Computed values

monoclinic Ta₂OsIrSi₂ (P2₁/m) was studied in DFT-PBE, where its volume equals 15.0 Å³ per atom.
orthorhombic CaFe₂O₄ (Cmcm) was studied in r2SCAN+U, where its volume equals 10.7 Å³ per atom.
Within DFT-r2SCAN, tetragonal HfNiBC (P4/nmm) is found to have a volume of 10.4 Å³ per atom.
Within DFT-r2SCAN, rhombohedral Au₂HgIn₂Sn (R3m) is found to have a volume of 24.1 Å³ per atom.